Simulation summary

## Mg6GeO8 [Fm-3m], Sb on Ge's site
DD-RSH-CAM results
remark: further charges may be stable
trap level E<sub>t</sub> − E<sub>v</sub> (-/+): 7.39 eV
trap depth E<sub>c</sub> − E<sub>t</sub> (-/+): 0.89 eV

## (0 1 0) Ba<sub>4</sub>GeSiS<sub>8</sub> surface [Pmc2<sub>1</sub>, No. 26], outermost layer Ba, subsurface 2 S, from the bulk band edges
r²SCAN+rVV10 results
E<sub>vac</sub> − E<sub>VBM</sub>: 4.85 eV

## (10-11) KCd<sub>4</sub>As<sub>3</sub> surface [R-3m, No. 166], outermost layer half a layer of K, subsurface Cd
r²SCAN+rVV10 results
out-of-plane displacement of outer potassium atoms (positive away from the slab centre): 0.20 Å

## Cu<sub>2</sub>HgGeTe<sub>2</sub>Se<sub>2</sub> [C2, No. 5], Hg vacancy (VHg)
r²SCAN+rVV10 with HSE06 band edges results
trap level E<sub>t</sub> − E<sub>v</sub> (-/0): 0.06 eV
trap depth E<sub>c</sub> − E<sub>t</sub> (-/0): 0.36 eV
trap level E<sub>t</sub> − E<sub>v</sub> (2-/-): 0.25 eV
trap depth E<sub>c</sub> − E<sub>t</sub> (2-/-): 0.17 eV

## Ti2FeSi2 [C2/m]
r2SCAN meta-GGA results
Fe–Si nearest-neighbor distance: 2.21 Å
Ti–Si nearest-neighbor distance: 2.57 Å

## bixbyite scandium oxide, Si-on-O substitution (SiO)
HSE06 hybrid DFT results
remark: further charges may be stable
trap level E<sub>t</sub> − E<sub>v</sub> (3+/4+): 3.69 eV
trap depth E<sub>c</sub> − E<sub>t</sub> (3+/4+): 2.03 eV
trap level E<sub>t</sub> − E<sub>v</sub> (0/3+): 3.83 eV
trap depth E<sub>c</sub> − E<sub>t</sub> (0/3+): 1.89 eV
trap level E<sub>t</sub> − E<sub>v</sub> (-/0): 4.87 eV
trap depth E<sub>c</sub> − E<sub>t</sub> (-/0): 0.84 eV

## Sr<sub>6</sub>Sc<sub>2</sub>Al<sub>4</sub>O<sub>15</sub> [C2, No. 5], Zr-on-Sc substitution (ZrSc), growth conditions giving the lowest defect formation energy
r²SCAN with HSE06 band edges results
ΔE<sub>f</sub>(q = +1) with the Fermi energy at the VBM: -3.99 eV
ΔE<sub>f</sub>(q = -1) with the Fermi energy at the VBM: 6.41 eV

## (1 0 0) Ag<sub>2</sub>InSbS<sub>4</sub> surface [Pmn2<sub>1</sub>, No. 31], outermost layer Ag, subsurface S, from the bulk band edges
HSE06 hybrid DFT results
CBM depth below vacuum: 5.20 eV

## CaSnF<sub>6</sub> [R-3, No. 148], F interstitial (F<sub>i</sub>)
r²SCAN with HSE06 band edges results
unpaired electron number in the q = 0 state: 1
unpaired electron number in the q = -1 state: 0.00

## (2 0 -1) Ba<sub>4</sub>InIr<sub>3</sub>O<sub>12</sub> surface [C2/m, No. 12], outermost layer half a layer of In, subsurface Ba
r2SCAN meta-GGA results
surface energy per unit area: 0.84 J/m²

## h-boron nitride [P6<sub>3</sub>/mmc, No. 194], Mg-on-B substitution next to a C-on-B substitution (MgB–CB)
HSE06 hybrid DFT results
trap level E<sub>t</sub> − E<sub>v</sub> (0/+): 1.05 eV
trap depth E<sub>c</sub> − E<sub>t</sub> (0/+): 4.51 eV

## CaTiTeO<sub>6</sub> [P312, No. 149], Al-on-Ti substitution (AlTi)
r²SCAN with HSE06 band edges results
unpaired electron number in the q = +1 state: 2
unpaired electron number in the q = 0 state: 1
unpaired electron number in the q = -1 state: 0.00